Calculated properties

Calculations on HfZrTiN3 [C2/m] with PET-OMat-S (machine-learned potential) yield a lowest optical phonon frequency at Γ (imaginary shown as negative) of 119.8 cm⁻¹.
Calculations on tetragonal InLiO [P4/mmm] with DFT-LDA yield a lowest optical phonon frequency at Γ (imaginary shown as negative) of 80.69 cm⁻¹.